DFT results

HSE06 hybrid DFT run on CuAlxGa1−xS2 (x = 0.625) (I-42d, #122), random substitutional alloy finished: computed band gap = 2.68 eV
r2SCAN+rVV10 run on Tl5Se2I (I4/mcm, #140), (1 0 1) surface, top layer half a layer of Tl, then Se, from the bulk band edges finished: ionization energy = 4.14 eV